First-principles data

* AgBiCl4, sheet, on the lattice of NaBiCl4: DFT-PBEsol electron affinity χ 4.67 eV
* LiOH (space group R3m, no. 160), -4.5% uniaxial strain along [0001], other dimensions held: GW (G0W0 from PBE) calculated bandgap 7.85 eV